{"formula": "LiZnP", "sg": "F-43m", "case": "+2% biaxial strain in the (001) plane", "xc": "HSE06@PBE", "calculated band gap [eV]": 1.82, "experiment": "unstrained LiZnP (half-Heusler, F-43m): band gap 2.04 eV"}
{"formula": "tetragonal Fe3Co", "sg": "P4/mmm", "case": "(001) biaxial strain, ε = +0.75%", "xc": "DFT (PBEsol)", "net moment [μB/atom]": 2.28, "experiment": "unstrained Fe3Co (phase not stated): saturation moment per atom 2.5 μB (approximate peak value of Fe-Co alloys near this composition)"}
{"formula": "cubic Mg3AsH3", "sg": "Pm-3m", "xc": "DFT (LDA)", "remark": "without LO-TO splitting", "top optical phonon [cm-1]": 609}
{"formula": "monoclinic SnAu2MgSe4", "sg": "C2/m", "xc": "PET-OMAD-S (machine-learned potential)", "bulk modulus [GPa]": 53}